According to DFT-r2SCAN, Nb substituting for Ti (site 3 of 3) in TiSiC2 in P3m1 (1 in 9) has a computed max. energy gap near EF of 0.710 eV and a computed ε(lowest unoccupied) − ε(highest occupied) of 0.000 eV.